| Crystal | Space group | Functional | Remark | Formation energy per atom [eV atom⁻¹] |
|---|---|---|---|---|
| Pb2CdSnTe4 | No. 160 | MACE-MPA-0 (machine-learned potential) | - | -0.37 |
| Ag3TeSeS2F | Cm | WC | doubtful: it includes the strain energy of another functional's geometry | -0.23 |
| Ca5Ag4Zn | No. 123 | r²SCAN+rVV10 | - | -0.25 |
| Al2InGa3PAs5 | R3 | LDA | doubtful: it includes the strain energy of another functional's geometry | -0.36 |